Calculated properties

| Crystal | Space group | Case | Method | Remark | Result |
|---|---|---|---|---|---|
| monoclinic YAg$_9$Bi$_2$ | C2/m | neutral yttrium antisite on the silver site (YAg) (site 1 of 3), 36-atom cell | DFT (r2SCAN) | - | electronic density of states near the Fermi level (within about 0.4 eV) 0.422 states/eV per atom |
| tetragonal HfNbNi$_2$Si$_4$ | P4mm | - | HSE03 | - | electronic density of states near the Fermi level (within about 0.4 eV) 0.261 states/eV per atom; DOS spin polarization near E$_F$ 1.69 % |
| tetragonal TiTaNbRu$_3$ | P4mm | manganese at the tantalum position (MnTa), 1 in 4 | DFT (PBEsol) | - | electronic density of states near the Fermi level (within about 0.4 eV) 0.723 states/eV per atom; DOS spin polarization near E$_F$ 1.63 %; total magnetization of the cell 4.903 μB; largest local magnetic moment (spin contribution) 3.696 μB |
| orthorhombic Ce$_4$CuPt$_3$In$_2$ | Amm2 | - | DFT (r2SCAN) | doubtful: the average over energy may be far from the value at the Fermi level itself, and can even change the other way | electronic density of states near the Fermi level (within about 0.4 eV) 2.992 states/eV per atom |
| cubic ScNi$_2$Ga | Fm$\bar{3}$m | lithium at the scandium position (LiSc), 1 in 8 | DFT (PBEsol) | - | electronic density of states near the Fermi level (within about 0.4 eV) 0.654 states/eV per atom |
| hexagonal ordered Hf$_{1.5}$Zr$_{0.5}$NbN$_3$ | P$\bar{6}$m2 | neutral hafnium antisite on the zirconium site (HfZr), 48-atom cell | DFT (PBEsol) | - | electronic density of states near the Fermi level (within about 0.4 eV) 0.334 states/eV per atom |
| trigonal TaVN | P3m1 | bismuth at the tantalum position (Bi$_\text{Ta}$), 1 in 9 | hybrid DFT (HSE06) | - | electronic density of states near the Fermi level (within about 0.4 eV) 0.427 states/eV per atom |
| hexagonal V$_3$AlC$_2$ | P6$_3$/mmc | boron at the carbon position (B$_\text{C}$), 1 in 16 | hybrid DFT (HSE06) | - | electronic density of states near the Fermi level (within about 0.4 eV) 0.345 states/eV per atom |
| orthorhombic Sc$_3$GaO | Pmmm | - | HSE03 | - | electronic density of states near the Fermi level (within about 0.4 eV) 0.430 states/eV per atom |
| tetragonal Au$_4$Ag | I4/mmm | neutral gold-site vacancy (VAu) (next to 12 Au), 25-atom cell | r2SCAN+SOC | - | electronic density of states near the Fermi level (within about 0.4 eV) 0.262 states/eV per atom |
| orthorhombic Ti$_2$NbCo$_6$Al$_3$ | Pmm2 | tantalum at the titanium position (TaTi) (next to 4 Al and 8 Co), 1 in 8 | GAM | - | electronic density of states near the Fermi level (within about 0.4 eV) 0.845 states/eV per atom |
| tetragonal ordered Hf$_{0.2}$Ti$_{0.8}$C | I4/m | neutral titanium-site vacancy (VTi), 40-atom cell | TM | - | electronic density of states near the Fermi level (within about 0.4 eV) 0.236 states/eV per atom |
| Ti4Co3Pt | C2/m | - | DFT (PBEsol) | - | electronic density of states near the Fermi level (within about 0.4 eV) 1.167 states/eV per atom |
| Hf2ZrSnSe8 | P2/m | - | r2SCAN-L | - | electronic density of states near the Fermi level (within about 0.4 eV) 0.193 states/eV per atom |
| Ti2MoGa2 | P4/mbm | - | HSEsol | - | electronic density of states near the Fermi level (within about 0.4 eV) 0.466 states/eV per atom |
| Mg2ZrPt9 | P4/mmm | - | DFT (PBEsol) | - | electronic density of states near the Fermi level (within about 0.4 eV) 0.678 states/eV per atom |
| ZrWN2 | P-6m2 | Bi substituting for Zr, 1 in 8 | vdW-DF2 | - | electronic density of states near the Fermi level (within about 0.4 eV) 0.430 states/eV per atom |
| monoclinic Sc$_3$Ni$_7$P$_4$ | C2/m | neutral nickel-site vacancy (VNi) (site 4 of 4), 28-atom cell | DFT (r2SCAN) | - | electronic density of states near the Fermi level (within about 0.4 eV) 0.578 states/eV per atom |
| 6R-tantalum disulphide | - | hafnium at the tantalum position (HfTa) (site 1 of 2), 1 in 8 | HSE06+D3(BJ) | doubtful: the cells may differ in a second way, such as a distortion that only some of them made, so their differences needn't come from the stated change | electronic density of states near the Fermi level (within about 0.4 eV) 0.318 states/eV per atom |
| Rh2PtAl | I-4m2 | Pb substituting for Al, 1 in 8 | BEEF-vdW | - | electronic density of states near the Fermi level (within about 0.4 eV) 1.026 states/eV per atom |
| rhombohedral Nb$_2$Co$_3$Cu | R$\bar{3}$m | neutral copper antisite on the cobalt site (CuCo), 24-atom cell | HISS | - | electronic density of states near the Fermi level (within about 0.4 eV) 0.654 states/eV per atom |
| hexagonal Ca$_5$Ir$_3$O$_{12}$ | P$\bar{6}$2m | zirconium at the calcium position (ZrCa) (7-fold site), 1 in 10 | DFT (r2SCAN) | doubtful: the average over energy may be far from the value at the Fermi level itself, and can even change the other way | electronic density of states near the Fermi level (within about 0.4 eV) 0.456 states/eV per atom |
| trigonal Hf$_3$FeCo$_2$ | P$\bar{3}$m1 | neutral iron antisite on the hafnium site (FeHf) (next to 7 Co and 1 Fe), 36-atom cell | DFT (PBEsol) | - | electronic density of states near the Fermi level (within about 0.4 eV) 0.779 states/eV per atom; DOS spin polarization near E$_F$ 1.92 %; total magnetization of the cell 13.97 μB; largest local magnetic moment (spin contribution) 2.783 μB |
| monoclinic PdF$_5$ | C2/c | - | DFT (r2SCAN) | - | electronic density of states near the Fermi level (within about 0.4 eV) 0.850 states/eV per atom |
| Ru6IrAg | P4/mmm | Cu substituting for Ag, 1 in 4 | HSE12 | - | electronic density of states near the Fermi level (within about 0.4 eV) 0.772 states/eV per atom |
| orthorhombic TaNb$_7$N$_5$ | Amm2 | neutral niobium-site vacancy (VNb) (site 3 of 4), 26-atom cell | hybrid DFT (HSE06) | - | electronic density of states near the Fermi level (within about 0.4 eV) 0.349 states/eV per atom |
| trigonal Si$_5$C | P$\bar{3}$m1 | - | DFT (r2SCAN) | - | electronic density of states near the Fermi level (within about 0.4 eV) 0.082 states/eV per atom |
| RhPd4 | R-3m | - | optB88-vdW | - | electronic density of states near the Fermi level (within about 0.4 eV) 1.671 states/eV per atom |
| rock-salt LaSb | Fm-3m | neutral H interstitial, 32-atom cell | DFT (r2SCAN) | - | electronic density of states near the Fermi level (within about 0.4 eV) 0.269 states/eV per atom |
| trigonal Zr$_{10}$Ga$_6$C | P$\bar{3}$1m | neutral boron interstitial (B$_\text{i}$), 34-atom cell | DFT (r2SCAN) | - | electronic density of states near the Fermi level (within about 0.4 eV) 0.712 states/eV per atom |
| hexagonal Sc$_3$Co$_2$In$_4$ | P$\bar{6}$ | neutral cobalt-site vacancy (VCo) (9-fold site), 27-atom cell | DFT (r2SCAN) | - | electronic density of states near the Fermi level (within about 0.4 eV) 0.543 states/eV per atom; DOS spin polarization near E$_F$ -17.22 %; total magnetization of the cell 0.707 μB; largest local magnetic moment (spin contribution) 1.053 μB |
| Ba2In2Bi2P | C2/m | Si substituting for Bi, 1 in 8 | BEEF-vdW | - | electronic density of states near the Fermi level (within about 0.4 eV) 0.304 states/eV per atom |